Crystal; Symmetry; Method; Remark; Energy relative to the Pna21 order [meV/atom]
CsAlSiO4; Pnc2; RPBE; doubtful: it includes the strain energy of another functional's geometry; 90.29
ZnSnN2; Pm; r2SCAN+rVV10; doubtful: it includes the strain energy of another functional's geometry; 57.38